Calculated properties

Task: estimate the r2SCAN meta-GGA result for GdPdSn in #62.
Answer: CIELAB lightness 72, a* coordinate in CIELAB color space 2, colour coordinate b* 5 and CIELAB chroma 6

Task: estimate the r2SCAN meta-GGA result for MgIn3Ga in #2.
Answer: CIELAB lightness 94, a* coordinate in CIELAB color space 0.00, colour coordinate b* 0.00 and CIELAB chroma 0.00

Q: What does r2SCAN meta-GGA give for Ag2Au7Ge2 in Immm?
A: The CIELAB lightness is 87, the a* coordinate in CIELAB color space is -1, the colour coordinate b* is 6 and the CIELAB chroma is 6.

Q: What does r2SCAN meta-GGA give for Pt8Zn2Ge in #12?
A: The CIELAB lightness is 82, the a* coordinate in CIELAB color space is 0.00, the colour coordinate b* is 3 and the CIELAB chroma is 4.